DFT results

formula	space group	case	functional	theoretical band gap [eV]
In$_6$TeSe$_2$S$_3$	#8	atomically thin sheet, 1 layer thick	DFT-HSE06	2.39